Simulation summary

MS2 predicts that InBN2 [P-4m2, tetragonal] (uniaxial [001] strain of +3%) has a calculated band gap of 0.62 eV.